Computed values

compound & symmetry & theory & cohesive energy per atom with spin-orbit coupling (SOC) [eV atom⁻¹] \\
\hline
TaIrS4 & Pmn21 & r2SCAN+rVV10 & 5.42 \\
Al2W3O12 & Pbcn & DFT (r2SCAN) & 6.35 \\